Simulation summary

Sc4SiTe3 [I4/mmm] was studied in r2SCAN, where its optical reflectivity R at 450 nm equals 37 %, its optical reflectivity R at 550 nm equals 35 %, its optical reflectivity R at 633 nm equals 36 % and its optical reflectivity R at 650 nm equals 36 %.

Sc3MnZn2 [P4/mmm] was studied in r2SCAN, where its maximum integrated spin magnetization within an atomic sphere equals 3.87 Bohr magnetons.